Calculated properties

triclinic GaAlBaO4 (space group #1); rev-vdW-DF2 (remark: doubtful: it includes the strain energy of another functional's geometry); BaAl2O4–BaGa2O4 mixing energy (C2 endmembers as reference) 6.074 meV atom⁻¹